{"compound": "monolayer GeS (SnS type)", "system": "at +4% strain along the armchair axis with the other axis held, in a form with the cell's two metals shifted opposite ways, on the polar form's lattice", "method": "DFT-PBEsol", "remark": "not checked against measurements", "energy relative to the polar form [meV per 4-atom cell]": 138.23}
{"compound": "monolayer SnS in the SnS-type structure", "system": "at -2% biaxial strain, in a form with the cell's two metals shifted opposite ways, on the polar form's lattice", "method": "r2SCAN+rVV10", "remark": "not checked against measurements", "energy relative to the polar form [meV per 4-atom cell]": 54.07}